{"compound": "Rh2CdCu3", "space_group": "Cmmm", "method": "DFT-PBEsol", "ΘD (elastic) [K]": 339.9}
{"compound": "Ca₄PbO₅", "space_group": "I4/m", "method": "DFT-PBEsol", "ΘD (elastic) [K]": 489.0}
{"compound": "AgZr₂Al", "space_group": "P4/mmm", "method": "DFT-PBEsol", "ΘD (elastic) [K]": 334.7}
{"compound": "Sc₂S₃", "space_group": "C2/c", "method": "DFT-r2SCAN", "ΘD (elastic) [K]": 461.3}
{"compound": "AuNiS₂", "space_group": "R3̄m", "method": "DFT-PBEsol", "ΘD (elastic) [K]": 266.2}
{"compound": "Zr₄PdZn", "space_group": "Cmmm", "method": "DFT-HSE06", "ΘD (elastic) [K]": 313.4}
{"compound": "Mg₂ScGe", "space_group": "P4/mmm", "method": "DFT-PBEsol", "ΘD (elastic) [K]": 455.2}
{"compound": "MgZn2Se3", "space_group": "P31m", "method": "DFT-PBEsol", "ΘD (elastic) [K]": 252.9}
{"compound": "Cs₂AlF₅", "space_group": "P4/mmm", "method": "DFT-PBEsol", "ΘD (elastic) [K]": 246.4}
{"compound": "ScInN₂", "space_group": "Pmmm", "method": "DFT-PBEsol", "ΘD (elastic) [K]": 619.8}
{"compound": "OsCu₅", "space_group": "Cmmm", "method": "DFT-PBEsol", "ΘD (elastic) [K]": 335.3}
{"compound": "Pd₂AuCu₂", "space_group": "C2/m", "method": "DFT-PBEsol", "ΘD (elastic) [K]": 266.5}